Computed values

Within r2SCAN molecular dynamics, the recoil ejection of SiF2 from the surface of p(2×2)-reconstructed Si(100) slab (initially adsorbate-free, tilted dimers) with F added at a surface density of 10.2 nm⁻² (kick along the outward normal to the group SiF2 as a whole, which has 2 Si-Si bonds to the surface and whose Si lies 1.49 Å below the highest atom, 1.18 nm² cell at 0 K, one trajectory after a recoil of 5.413 eV) is found to have a SiF2 height at 244.73 fs relative to its initial position of 3.52 Å.